Computed values

crystal & space group & theory & remark & result \\
\hline
Cs2IrO2F4 & C2/m & DFT-r2SCAN & - & sizes of spin moments (with spin-orbit coupling, Ir) 0.12 μB; sizes of spin moments (with spin-orbit coupling, O) 0.10 μB \\
Cs2LiHgBr5 & Cmc21 & r²SCAN+rVV10 & - & field gradient's asymmetry (Li) 0.49; field gradient Vzz (Hg) -22.7 ×10²¹ V/m²; field gradient's asymmetry (Hg) 0.48 \\
monoclinic CsAg$_{3}$Se$_{2}$ (cesium silver selenide) & C2/m & r²SCAN+SOC & The undoped crystal's own electrons and holes change the coefficient by 10 μV/K or more up to 10¹⁸ per cm³ at 600 K and up to 10¹⁹ at 900 K, and the second set's often at heavier doping and lower temperature too. Those values hang on the gap, and on giving electrons and holes the same relaxation time. r2SCAN usually makes a gap too narrow. HSE06 gives these bands a gap of 0.94 eV & undoped Seebeck coefficient with scattering by density of states (300 K) -819 μV/K; undoped Seebeck coefficient with scattering by density of states (600 K) -410 μV/K; undoped Seebeck coefficient with scattering by density of states (900 K) -274 μV/K \\
monoclinic C$_{8}$H$_{16}$Au$_{2}$N$_{8}$Zn & C2/m & r²SCAN+SOC & - & undoped Seebeck coefficient (900 K) 9 μV/K \\